Calculated properties

surface reaction MoO₂(NH₂)Cl₂(ads) → MoO₂(HCl)(NH)Cl(ads) on Mo/N-terminated β-Mo₂N(001)
functional: harmonic transition-state theory on RPBE//rev-vdW-DF2
lg(k_fwd/s⁻¹) at 200 °C: -0.6
lg(k_fwd/s⁻¹) at 300 °C: 1.8
lg(k_fwd/s⁻¹) at 400 °C: 3.5
300 °C reverse rate constant, log10(k/s⁻¹): 11.6

reaction Ru(Me-amd)* → Ru* + Me-amd* on Ru(10-11), Me-amd: N,N'-dimethylacetamidinate
functional: harmonic transition-state theory on rev-vdW-DF2
remark: this method missed its lab check on barriers
lg(k_fwd/s⁻¹) at 200 °C: 9.1
lg(k_fwd/s⁻¹) at 300 °C: 9.9
lg(k_fwd/s⁻¹) at 400 °C: 10.6
300 °C reverse rate constant per site at unit coverages, log10(k/s⁻¹): 6.8

the reaction CH2CHCHO* + O* → CH2CHCO* + OH* on Rh(111)
functional: harmonic transition-state theory on rev-vdW-DF2
remark: this method missed its lab check on barriers
base-10 logarithm of the per-site forward rate constant in s⁻¹ at 200 °C and unit coverages: -0.9
base-10 logarithm of the per-site forward rate constant in s⁻¹ at 300 °C and unit coverages: 1.7
base-10 logarithm of the per-site forward rate constant in s⁻¹ at 400 °C and unit coverages: 3.5
300 °C reverse rate constant per site at unit coverages, log10(k/s⁻¹): 1.0

cleavage of fluorine from surface-bound TiF₂, with TiF and F both staying adsorbed, on C54-TiSi₂(111) terminated by silicon
functional: harmonic transition-state theory on r²SCAN+rVV10//rev-vdW-DF2
remark: the same calculation in rev-vdW-DF2 missed its lab check on barriers
lg(k_fwd/s⁻¹) at 200 °C: 7.8
lg(k_fwd/s⁻¹) at 300 °C: 8.6
lg(k_fwd/s⁻¹) at 400 °C: 9.1
300 °C reverse rate constant per site at unit coverages, log10(k/s⁻¹): 9.5

the reaction Ti(HBr)(NH)Br3* → Ti(NH)Br3* + HBr* on N/Ti-terminated TiN(100)
functional: harmonic transition-state theory on RPBE//rev-vdW-DF2
remark: freeing the products takes more than this barrier; a reactant or product has no intact minimum
lg(k_fwd/s⁻¹) at 200 °C: 12.7
lg(k_fwd/s⁻¹) at 300 °C: 12.6
lg(k_fwd/s⁻¹) at 400 °C: 12.5

elementary step AlH₂* → AlH* + H* at the Al/Ir-terminated (110) surface of IrAl
functional: harmonic transition-state theory on RPBE//rev-vdW-DF2
remark: a bond is so stretched that an adsorbate may be little more than its pieces
lg(k_fwd/s⁻¹) at 200 °C: 11.8
lg(k_fwd/s⁻¹) at 300 °C: 12.1
lg(k_fwd/s⁻¹) at 400 °C: 12.2

elementary step TaI₃* + * → TaI₂* + I* on TaSi₂(101̄2) with Si termination
functional: harmonic transition-state theory on optB88-vdW//rev-vdW-DF2
remark: the same calculation in rev-vdW-DF2 missed its lab check on barriers; the surface itself rearranges
lg(k_fwd/s⁻¹) at 200 °C: 10.7
lg(k_fwd/s⁻¹) at 300 °C: 11.0
lg(k_fwd/s⁻¹) at 400 °C: 11.3
300 °C reverse rate constant per site at unit coverages, log10(k/s⁻¹): 10.2

SiBrCl_ads → SiCl_ads + Br_ads on silicon-terminated tetragonal MoSi₂(112)
functional: harmonic transition-state theory on r²SCAN+rVV10//rev-vdW-DF2
remark: the same calculation in rev-vdW-DF2 missed its lab check on barriers
lg(k_fwd/s⁻¹) at 200 °C: 10.1
lg(k_fwd/s⁻¹) at 300 °C: 10.5
lg(k_fwd/s⁻¹) at 400 °C: 10.8

N(CH₃)₂ loss from Si(CH₃)₃(N(CH₃)₂)* to give Si(CH₃)₃* + N(CH₃)₂* on tungsten (110)
functional: harmonic transition-state theory on optB88-vdW//rev-vdW-DF2
remark: the same calculation in rev-vdW-DF2 missed its lab check on barriers; only an estimate, as no saddle converged
lg(k_fwd/s⁻¹) at 200 °C: 4.4
lg(k_fwd/s⁻¹) at 300 °C: 5.8
lg(k_fwd/s⁻¹) at 400 °C: 6.7
300 °C reverse rate constant per site at unit coverages, log10(k/s⁻¹): -2.7
log10 of the reaction probability per incident gas molecule at 300 °C: -2.8

the reaction Ni(CH2CHCH2)(Cp)* + H* → Ni(CH2CHCH2)* + CpH* on Ni/Si-terminated NiSi(111)
functional: harmonic transition-state theory on rev-vdW-DF2
remark: this method missed its lab check on barriers; the path may rise further; the barrier may be far too high, as the path may not begin at the reactant's lowest pose; only an estimate, as no saddle converged
base-10 logarithm of the per-site forward rate constant in s⁻¹ at 200 °C and unit coverages: -4.0
base-10 logarithm of the per-site forward rate constant in s⁻¹ at 300 °C and unit coverages: -1.0
base-10 logarithm of the per-site forward rate constant in s⁻¹ at 400 °C and unit coverages: 1.1
300 °C reverse rate constant per site at unit coverages, log10(k/s⁻¹): -16.4

elementary step HCHO* → CH₂* + O* at the Al/Sc-terminated (111) surface of Al₃Sc
functional: harmonic transition-state theory on optB88-vdW//rev-vdW-DF2
remark: the same calculation in rev-vdW-DF2 missed its lab check on barriers
lg(k_fwd/s⁻¹) at 200 °C: 7.3
lg(k_fwd/s⁻¹) at 300 °C: 8.4
lg(k_fwd/s⁻¹) at 400 °C: 9.2
300 °C reverse rate constant per site at unit coverages, log10(k/s⁻¹): -9.6
log10 of the reaction probability per incident gas molecule at 300 °C: 0.0

the reaction Co(Me-amd)* → Co(CH3NC(CH3)NCH2)* + H* on Al/Co-terminated CoAl(110), Me-amd: N,N'-dimethylacetamidinate
functional: harmonic transition-state theory on rev-vdW-DF2
remark: this method missed its lab check on barriers
lg(k_fwd/s⁻¹) at 200 °C: 10.8
lg(k_fwd/s⁻¹) at 300 °C: 11.2
lg(k_fwd/s⁻¹) at 400 °C: 11.5